r²SCAN gives BiLi₂KCl₆ (#148) a r2SCAN gap without the coupling of 4.28 eV.
r²SCAN predicts that Pd₃MgLi₂O₈ (#166) has a r2SCAN gap without the coupling of 1.43 eV.